Mo(110) with one threefold-site O atom per two top-layer Mo atoms (2×1 periodicity), C atom (bonded to 3 H and N; one of 8 alike) of intact adsorbed Sn(NMe2)4, 0.89 nm⁻² coverage by r2SCAN on r2SCAN+rVV10 geometries (remark: the hole is probably overscreened in this small cell; a charge-transfer final state, so the main line may lie higher) -> Bader charge of C (with the core hole, counting its charge) -0.76 e, adsorbate's gain of Bader electrons with the core hole (which overstates the charge transfer) 0.47
diamond cubic Si (No. 227), substitutional bromine atom, under the most favourable growth conditions for the dopant, Δμ_Br = -1.15 eV and Δμ_Si = 0 eV relative to the elemental phases by r2SCAN with HSE06 band edges (remark: not checked against measurements) -> formation energy with Fermi level at valence band top (charge +2) 3.26 eV, formation energy with Fermi level at valence band top (charge +1) 3.51 eV, formation energy with Fermi level at valence band top (charge 0) 4.42 eV, formation energy with Fermi level at valence band top (charge -1) 5.82 eV, formation energy with Fermi level in mid gap 4.08 eV
an isolated pair of neutral As and Cs atoms, lowest electronic state found, relative to the separate atoms by scalar-relativistic PBE0 (remark: not checked against measurements) -> interaction energy (1.3 Å apart) 68.29 eV, interaction energy (1.4 Å apart) 46.70 eV, interaction energy (1.5 Å apart) 31.72 eV, interaction energy (1.6 Å apart) 21.38 eV, interaction energy (1.8 Å apart) 9.430 eV, interaction energy (2 Å apart) 3.929 eV
decomposition of surface-bound HCOOH to surface-bound COOH and hydrogen adatom on Ru(10$\bar{1}$5) by RPBE//rev-vdW-DF2 (remark: not checked against measurements) -> reaction energy (each species adsorbed separately) -0.65 eV
isolated Ta atom on substrate-free 1H-WSe$_2$ single layer with a through-thickness Se divacancy, one Se atom missing from each face at the same lateral site by HSE06+rVV10 on r2SCAN+rVV10 geometries (remark: not checked against measurements; leaving the opening costs more) -> barrier to pass through the sheet from where it lands 1.98 eV
Al/Ce co-doped Hf$_{0.5}$Zr$_{0.5}$O$_2$ (12.5/6.25 cat.%, antipolar o-phase, Pbca) with 3.12% of its O sites vacant for charge balance, zero external stress, random alloy modelled by one Hf$_{13}$Zr$_{13}$Al$_4$Ce$_2$O$_{62}$ SQS by DFT-LDA (remark: not checked against measurements) -> energy relative to the polar Pca21 phase -3.7 meV per formula unit
an isolated pair of neutral Li and Nb atoms, lowest electronic state found, classical scattering by the repulsive part of the potential, by centre-of-mass energy by scalar-relativistic r2SCAN (remark: not checked against measurements) -> momentum-transfer cross section (at 100 eV) 2.00 Å², momentum-transfer cross section (at 300 eV) 1.03 Å², momentum-transfer cross section (at 1000 eV) 0.438 Å², momentum-transfer cross section (at 3000 eV) 0.163 Å²
RuAl (Pm-3m), free-standing 1.04 nm thick (100) film, 7 atomic layers, both faces Al-terminated, with 5.6 F atoms/nm² adsorbed in an ordered layer on the top face, 300 K, current along [010], by projection on atomic spheres by r2SCAN meta-GGA -> share of the ballistic conductance (on the adsorbed F) 0.7 %, share of the ballistic conductance (layer 1 from the top, Al) 1.6 %, share of the ballistic conductance (layer 2 from the top, Ru) 37.0 %, share of the ballistic conductance (layer 3 from the top, Al) 1.3 %, share of the ballistic conductance (layer 4 from the top, Ru) 38.5 %, share of the ballistic conductance (layer 5 from the top, Al) 0.9 %
amorphous InGaZnO4, O atom (bonded to 3 Ga; 3.29 Å from the defect) at an O vacancy (charge 0; the missing O was bonded to 1 In, 2 Ga and 1 Zn; nearest metals Ga at 1.5 Å, Ga at 1.7 Å, Zn at 2.2 Å, In at 2.4 Å and Ga at 3.5 Å) by HSE06 on r2SCAN geometries (remark: such values missed their lab check; a learned potential made the glass) -> quadrupole coupling C_Q of ¹⁷O 5.69 MHz
a-SiO$_2$ (4.1 OH/nm²), tetrakis(dimethylamido)zirconium adsorbed on a full inhibitor layer of acetic acid (bound by AcOH + OH* → C2H3O2* + H2O; 3.4 per nm²), less one molecule per cell,, 1.45 nm² periodic slab model by transition-state theory on ωB97M-V//r2SCAN+rVV10 (remark: not checked against measurements; one patch of a glass that a learned potential made; the slab has a lower form; with estimated vibrations) -> log10 of the rate constant of molecular desorption in s⁻¹ (150 °C) 10.7, log10 of the rate constant of molecular desorption in s⁻¹ (250 °C) 12.9
O-site Cl in amorphous In-Zn mixed oxide ([In]:[Zn] = 1:1), O site with original O–In bond lengths of 2.08, 2.09, 2.26 and 2.33 Å, E$_F$ at the CBM, referenced to ½Cl$_2$ and ½O$_2$ by r2SCAN meta-GGA (remark: a learned potential made the glass; not checked against measurements; one site in one model; includes a lasting rearrangement of the glass) -> formation energy (charge +1) 1.37 eV
amorphous In-Ga-Zn-O (In:Ga:Zn = 1:3:2), O atom (bonded to 2 In and 2 Ga; 3.72 Å from the defect) at an O vacancy holding one H (charge +1; as H on metal; the missing O was bonded to 1 In, 1 Ga and 1 Zn; nearest metals Zn at 1.7 Å, Ga at 2.0 Å, In at 2.6 Å, Ga at 3.1 Å and Ga at 3.2 Å) by r2SCAN meta-GGA (remark: not checked against measurements; a learned potential made the glass; without the cell's charged background, about 0.2 eV higher per unit of positive charge; with the core hole its sign may differ) -> initial-state O 1s binding-energy shift (relative to its element's mean in the defect-free film) 0.46 eV, initial-state O 1s binding-energy shift (relative to the same atom without the defect) 0.04 eV